{"compound": "reaction Co(iPr-dad)2(g) + 2 SiH3CH3(g) → CoSi2(s) + 8/3 CH3CCH(g) + 2 CH3CN(g) + 2 C2H4(g) + 2 HCN(g) + 26/3 H2(g)", "system": "iPr-dad: 1,4-diisopropyl-1,4-diazabutadiene", "method": "ωB97M(2) with measured sublimation enthalpies and rev-vdW-DF2's formation energy of the solid", "remark": "the same calculation in ωB97M-V missed its lab check", "reaction enthalpy ΔH at T = 298 K [eV]": 10.42}
{"compound": "aluminum nitride (AlN)", "space_group": "P6₃mc, hexagonal", "system": "primary Al recoil, wurtzite lattice, 4 N nearest neighbours, simulation cell of 192 atoms at 0 K, initial velocity at roughly 3° to [112̄0] and 33° to the direction towards a bonded neighbour, along a line passing 0.2 Å from the Al atom 3.1 Å in front, a single 61.6 eV recoil event", "method": "r2SCAN molecular dynamics", "number of Al lattice sites left unoccupied": 0.00, "number of N lattice sites left unoccupied": 1, "final count of defect atoms (interstitials + shifted atoms + antisites)": 2, "number of same-species replacements": 1, "distance between the initial and final positions of the primary knock-on atom (PKA) [Å]": 0.0}
{"compound": "NiSi(010) (clean surface, Pnma indexing, b = shortest axis)", "system": "Si atom (in SiH2; bonded to 2 H, and to 2 Ni of the surface; one of 2 alike) of reacted Si2H6 (split into H4Si2 (on Ni) and 2 × H (on Si)), at a coverage of 0.89/nm²", "method": "RPBE ΔSCF on r2SCAN+rVV10 geometries", "remark": "its lab check passed, but had no case like this; the thin slab distorts; the surface is metastable, as it has a lower form; other products may be lower", "Fermi-referenced Si 2p3/2 XPS binding energy calibrated to a single measured peak [eV]": 99.24, "ΔE_B(Si 2p3/2) relative to the substrate line [eV]": -0.44}
{"compound": "SiCl₄ on an otherwise clean Mo(110) surface", "system": "coverage 0.89 per nm², reacted: split into SiCl (on Mo) and 3 × Cl (on Mo), 3 Si-Cl bonds opened", "method": "rev-vdW-DF2", "remark": "the same calculation in r2SCAN+rVV10 missed its lab check; other products may be lower", "adsorption energy of the reacted state relative to the gas-phase molecule (negative if exothermic) [eV]": -5.70}
{"compound": "Hf₀.₅Zr₀.₅O₂:Ti (Pca2₁, Ti on 6.25% of cation sites)", "system": "(111) film with ε_xx = ε_yy = +1% in the film plane, one quasirandom Hf₁₅Zr₁₅Ti₂O₆₄ supercell, monodomain, index 1 for the long axis, index 3 for the polarization direction relative to fluorite", "method": "PBEsol", "remark": "not checked against measurements", "elastic constant C44 [GPa]": 79, "elastic constant C55 [GPa]": 66, "elastic constant C66 [GPa]": 113}
{"compound": "h-boron nitride", "system": "Mg_{B}, -1 charge state, lattice parameters fixed at experimental values", "method": "r2SCAN", "remark": "such values missed their lab check, which had only other elements", "ΔE_B(B 1s) w.r.t. perfect bulk (initial-state approx., 1 atom, 2.5 Å from defect center) [eV]": -1.69, "initial-state B 1s BE shift vs. the perfect crystal (avg. of 5 atoms, 2.6 Å from defect center) [eV]": -1.69, "initial-state B 1s BE shift vs. the perfect crystal (avg. of 3 atoms, 3.2 Å from defect center) [eV]": 0.01}
{"compound": "zirconium disilicide (ZrSi₂)", "space_group": "Cmcm, orthorhombic", "system": "Zr–Si vacancy pair", "method": "r2SCAN", "remark": "not checked against measurements", "E_bind for Si vacancy and Zr vacancy (isolated defects minus complex) [eV]": -0.23}
{"compound": "bare TiN(100)", "system": "reaction AlMe2(OiPr) → AlMe2* + OiPr* (AlMe2(OiPr) = isopropoxodimethylaluminium), 1.16 nm² cell, gas at 10 Pa", "method": "transition-state theory on optB88-vdW//r2SCAN+rVV10", "remark": "r2SCAN+rVV10 missed its lab check on sticking probabilities; a structure isn't fully relaxed; the product can fall back, so it assumes a further step that takes 1 s; with estimated vibrations", "common logarithm of the net per-site reaction rate in s⁻¹ at 150 °C, competition from other reactions ignored": -17.2, "common logarithm of the net per-site reaction rate in s⁻¹ at 250 °C, competition from other reactions ignored": -14.1, "common logarithm of the net per-site reaction rate in s⁻¹ at 350 °C, competition from other reactions ignored": -11.9, "common logarithm of the net per-site reaction rate in s⁻¹ at 450 °C, competition from other reactions ignored": -10.4}
{"compound": "amorphous InGaZnO4", "system": "O atom (bonded to 1 In, 1 Ga and 1 Zn; 3.96 Å from the defect) at interstitial H (charge +1; as a hydroxyl; nearest metals Zn at 2.3 Å, Zn at 2.6 Å, Zn at 2.6 Å, Zn at 2.7 Å and Ga at 2.8 Å)", "method": "r2SCAN", "remark": "such values missed their lab check; a learned potential made the glass", "oxygen-17 quadrupolar coupling C_Q [MHz]": 4.78, "electric-field-gradient (EFG) asymmetry η": 0.56}
{"compound": "single Pb atom on freestanding pristine monolayer NbS₂ in the 1H phase", "method": "rev-vdW-DF2", "remark": "the same calculation in r2SCAN+rVV10 missed its lab check", "E_ads at the most favorable site, referenced to the isolated atom, positive for binding [eV]": 4.14, "relative energy of the permeation transition state (reference: isolated atom) [eV]": 1.70, "relative energy of the deepest site (zero: Pb atom in its bulk) [eV]": -0.99, "energy relative to bulk Pb at the transition state for passing through [eV]": 4.85}
{"compound": "vacuum-separated ZrO₂ (001) slab containing 6 cation planes and constructed from the tetragonal structure (space group P42/nmc)", "system": "1 O replaced with 1 NH per face per 26 Å² surface unit cell, indices based on a 3.6 × 3.6 × 5.2 Å unit cell", "method": "r2SCAN on r2SCAN+rVV10 geometries", "remark": "not checked against measurements; sensitive to the arrangement of H", "absolute value of the vacuum-level discontinuity across the film [eV]": 0.00}
{"compound": "gas-phase dissociative electron attachment e⁻ + Me2SO → CH3S(O)CH2⁻ + H", "system": "parent molecule: dimethyl sulfoxide", "method": "ωB97M-V//ωB97X-D3(BJ)", "remark": "not checked against measurements", "E_th (thermochemical, 0 K) [eV]": 2.67}
{"compound": "P-doped amorphous SiO2 (PSG) with eight Si atoms for every P atom (simulation cell Si₃₂P₄O₇₄)", "system": "reaction P=O + H2O → P(OH)-OH of one molecule with one P=O bond, one reaction site chosen for a low transition state: 1.45 Å double bond, attacked P 4-fold coordinated by O, doubly bonded O coordinated to 1 P", "method": "rev-vdW-DF2 on r2SCAN+rVV10 geometries", "remark": "not checked against measurements; the glass is a bond-switching model", "energy of the pre-reaction complex relative to the gas-phase molecule and the bare glass [eV]": -0.38}
{"compound": "normal spinel magnesium aluminate", "system": "Na_{Al}", "method": "DD-RSH-CAM", "remark": "a charge may not be stable; the host's gap may be too wide", "transition level ε(0/-1) measured from the VBM [eV]": 3.02, "transition level ε(0/-1) measured down from the CBM [eV]": 6.22, "transition level ε(-1/-2) measured from the VBM [eV]": 3.24, "transition level ε(-1/-2) measured down from the CBM [eV]": 5.99}
{"compound": "single Ru adatom on the Cu(111) surface whose outermost layer is one-quarter Co", "method": "r2SCAN+rVV10", "remark": "this method missed its lab check on metal adatoms; the added element's arrangement is assumed", "E_ads (vs. isolated atom, negative = bound) [eV]": -4.141}
{"compound": "gallium arsenide (GaAs)", "system": "Hᵢ, charge +1, atom: As with 1 H at 1.53 Å and 3 Ga at 2.47 Å, 1.5 Å from the defect", "method": "PBEsol ΔSCF on r2SCAN geometries", "remark": "such values missed their lab check; one k-point can split like atoms by about 0.3 eV", "ΔE_B(As 3d) relative to the perfect crystal [eV]": 0.78}